First-principles data

Calculations on hexagonal LaGa2 (P6/mmm) with r2SCAN yield a position of the strongest Raman peak of 247 cm⁻¹.

Calculations on trigonal MgHgS2 (P3m1) with r2SCAN yield an average linear CTE at 1000 K of 5.6 10⁻⁶/K and an average linear CTE at 1300 K of 5.6 10⁻⁶/K.

Calculations on trigonal InCrVF6 (P312) with r²SCAN+U yield a mass-specific isochoric heat capacity at 298 K of 0.572 J g⁻¹ K⁻¹.

Calculations on p-type conduction in monoclinic SrSiN2 (P21/c) with HSE06 + SOC yield a maximum PF/τ at 300 K with a Seebeck coefficient of at least 100 μV/K in magnitude of 10 ×10¹⁰ W/(m K² s).

Calculations on p-type conduction in monoclinic RbCuPdSe5 (P21/m) with r²SCAN + SOC (remark: The undoped crystal's own electrons and holes change the coefficient by 10 μV/K or more up to 10¹⁸ per cm³ at 900 K, and the second set's often at heavier doping and lower temperature too. Those values hang on the gap, and on giving electrons and holes the same relaxation time. r2SCAN usually makes a gap too narrow. HSE06 gives these bands a gap of 1.75 eV) yield a Seebeck coefficient at 900 K and a carrier concentration of 1e+18 cm⁻³ of 454 μV/K, a Seebeck coefficient at 900 K and a carrier concentration of 1e+19 cm⁻³ of 560 μV/K, a Seebeck coefficient at 900 K and a carrier concentration of 1e+20 cm⁻³ of 368 μV/K and a Seebeck coefficient at 900 K and a carrier concentration of 1e+21 cm⁻³ of 174 μV/K.

With r²SCAN+U and HSE06, we obtain for tetragonal NiFeGaO4 (P4122) a wavenumber of the most intense infrared band of 391 cm⁻¹, an intensity of the strongest IR band of 1291 km/mol, a sum of infrared (IR) band intensities of 4840 km/mol and a highest LO frequency of the IR-active modes of 716 cm⁻¹.

With r²SCAN+U, we obtain for trigonal RbW3Cl9 (P-3) a magnitude of the W spin magnetic moment with spin-orbit coupling of 1.53 Bohr magnetons.

With r²SCAN + SOC, we obtain for CB electrons in orthorhombic TlAgSe (Pnma) (remark: The undoped crystal's own electrons and holes change the coefficient by 10 μV/K or more up to 10¹⁹ per cm³ at 900 K, and the second set's often at heavier doping and lower temperature too. Those values hang on the gap, and on giving electrons and holes the same relaxation time. r2SCAN usually makes a gap too narrow. HSE06 gives these bands a gap of 0.99 eV) a Seebeck coefficient at 900 K and a carrier concentration of 1e+18 cm⁻³ of -352 μV/K, a Seebeck coefficient at 900 K and a carrier concentration of 1e+19 cm⁻³ of -419 μV/K, a Seebeck coefficient at 900 K and a carrier concentration of 1e+20 cm⁻³ of -244 μV/K and a Seebeck coefficient at 900 K and a carrier concentration of 1e+21 cm⁻³ of -109 μV/K.

Calculations on CB electrons in trigonal Ca2Ga2Se2S3 (P-3m1) with HSE06 + SOC yield a Seebeck coefficient at 600 K and a carrier concentration of 1e+18 cm⁻³ of -396 μV/K, a Seebeck coefficient at 600 K and a carrier concentration of 1e+19 cm⁻³ of -207 μV/K and a Seebeck coefficient at 600 K and a carrier concentration of 1e+20 cm⁻³ of -54 μV/K.

With HSE06 + SOC, we obtain for monoclinic Hg3O2Cl2 (P21/c) an intrinsic thermopower at 900 K with a scattering rate proportional to the density of states of -698 μV/K.

Calculations on trigonal YCuZnAs2 (P3m1) with r2SCAN yield an enthalpy of formation of -0.81 eV/atom.

Calculations on triclinic ZrTi2O6 (P1) with r2SCAN (remark: signs depend on the cell's orientation) yield a SHG tensor component d11 of -0.14 pm/V, a SHG tensor component d13 of -0.02 pm/V, a SHG tensor component d23 of -0.01 pm/V and a SHG tensor component d32 of 0.00 pm/V.